1. rearranged form of bare β-Si3N4(0001), recoil ejection of Si from the surface, kick 25° from the outward normal at a random open azimuth to the Si atom, which has 3 Si-N bonds to the surface and lies 0.66 Å below the highest atom, 1.50 nm² cell at 0 K, one trajectory after a recoil of 19.74 eV, the departing fragment being the kicked atoms with any ligands that hung on them, less any that have broken away: r2SCAN molecular dynamics sum of the atomic-sphere magnetic moments of the departing fragment at 5.54 fs 0.00 μB, sum of the atomic-sphere magnetic moments of the departing fragment at 10.6 fs 0.25 μB, sum of the atomic-sphere magnetic moments of the departing fragment at 15.83 fs 0.03 μB, sum of the atomic-sphere magnetic moments of the departing fragment at 21.36 fs 0.03 μB, sum of the atomic-sphere magnetic moments of the departing fragment at 27.48 fs 0.05 μB, sum of the atomic-sphere magnetic moments of the departing fragment at 34.59 fs 0.14 μB
2. bare a-HfO2 surface, recoil ejection of Hf from the surface, kick along the outward normal to the Hf atom, which has 5 Hf-O bonds to the surface and lies 1.85 Å below the highest atom, 1.19 nm² cell at 0 K, one trajectory after a recoil of 19.41 eV, the departing fragment being the kicked atoms with any ligands that hung on them, less any that have broken away: r2SCAN molecular dynamics (remark: may be off, as the trajectory didn't conserve energy well; a learned potential made the glass) sum of the atomic-sphere magnetic moments of the departing fragment at 136.15 fs 0.00 μB, sum of the atomic-sphere magnetic moments of the departing fragment at 196.42 fs 0.00 μB, sum of the atomic-sphere magnetic moments of the departing fragment at 253.88 fs 0.00 μB